Ti3GeO8 in P-4m2, neutral O vacancy (site 2 of 4), 48-atom cell
functional: r²SCAN
mean radial displacement of the defect's first coordination shell (positive outward): 0.049 Å
displacement d_max of the most displaced host atom: 0.138 Å

Nb2CP MAX phase, v_{C}^{×}, 32-atom host supercell
functional: r²SCAN
mean radial displacement of the defect's first coordination shell (positive outward): 0.052 Å
displacement d_max of the most displaced host atom: 0.055 Å

TaIrSi in Pnma, neutral Ta-on-Ir antisite, 24-atom cell
functional: r²SCAN
mean radial displacement of the defect's first coordination shell (positive outward): 0.102 Å
displacement d_max of the most displaced host atom: 0.115 Å

Ti2Si2MoC5 in R3m, rhombohedral, Ti_{Si}^{×} (site 2 of 2), 40-atom host supercell
functional: r²SCAN
mean radial displacement of the defect's first coordination shell (positive outward): 0.110 Å
displacement d_max of the most displaced host atom: 0.135 Å

Ba3Rh7B2 in C2/m, monoclinic, v_{B}^{×}, 36-atom host supercell
functional: r²SCAN
mean radial displacement of the defect's first coordination shell (positive outward): 0.015 Å
displacement d_max of the most displaced host atom: 0.078 Å

Zr6GeSb2 in P31m, trigonal, Zr_{Sb}^{×}, 27-atom host supercell
functional: r²SCAN
mean radial displacement of the defect's first coordination shell (positive outward): 0.018 Å
displacement d_max of the most displaced host atom: 0.183 Å

LuCu2O4 in I41/a, neutral Cu vacancy, 28-atom cell
functional: r²SCAN
mean radial displacement of the defect's first coordination shell (positive outward): 0.221 Å
displacement d_max of the most displaced host atom: 0.300 Å

LaZrAs in P4/nmm, tetragonal, v_{As}^{×}, 24-atom host supercell
functional: r²SCAN
mean radial displacement of the defect's first coordination shell (positive outward): 0.009 Å
displacement d_max of the most displaced host atom: 0.057 Å

Ti5MoCu2 in I4/mmm, tetragonal, v_{Ti}^{×} (next to 2 Cu, 4 Mo and 8 Ti), 32-atom host supercell
functional: r²SCAN
mean radial displacement of the defect's first coordination shell (positive outward): -0.060 Å
displacement d_max of the most displaced host atom: 0.124 Å

MgLa2Sn8 in P4/mmm, tetragonal, v_{Sn}^{×} (site 2 of 3), 33-atom host supercell
functional: r²SCAN
remark: doubtful: the cells may differ in a second way, such as a distortion that only some of them made, so their differences needn't come from the stated change
mean radial displacement of the defect's first coordination shell (positive outward): 0.022 Å
displacement d_max of the most displaced host atom: 0.507 Å

GdOs2 in P63/mmc, neutral Os vacancy (site 2 of 2), 36-atom cell
functional: GGA-PBEsol
mean radial displacement of the defect's first coordination shell (positive outward): 0.012 Å
displacement d_max of the most displaced host atom: 0.126 Å

MgYAg6 in C2/m, monoclinic, v_{Y}^{×}, 32-atom host supercell
functional: r²SCAN
mean radial displacement of the defect's first coordination shell (positive outward): -0.121 Å
displacement d_max of the most displaced host atom: 0.207 Å

ScInO3 in R3, rhombohedral, v_{O}^{×} (site 2 of 2), 40-atom host supercell
functional: HSE
mean radial displacement of the defect's first coordination shell (positive outward): -0.031 Å
displacement d_max of the most displaced host atom: 0.685 Å

Ca2MnPd7P3 in I-4m2, tetragonal, v_{Pd}^{×} (site 1 of 4), 26-atom host supercell
functional: GGA-PBEsol
mean radial displacement of the defect's first coordination shell (positive outward): -0.036 Å
displacement d_max of the most displaced host atom: 0.088 Å

TiCu3Zn4 in P4/mmm, tetragonal, v_{Zn}^{×}, 32-atom host supercell
functional: r²SCAN
mean radial displacement of the defect's first coordination shell (positive outward): -0.037 Å
displacement d_max of the most displaced host atom: 0.223 Å

FeIr6Pt in P4/mmm, tetragonal, v_{Ir}^{×} (next to 8 Ir and 4 Pt), 32-atom host supercell
functional: r²SCAN
mean radial displacement of the defect's first coordination shell (positive outward): -0.034 Å
displacement d_max of the most displaced host atom: 0.044 Å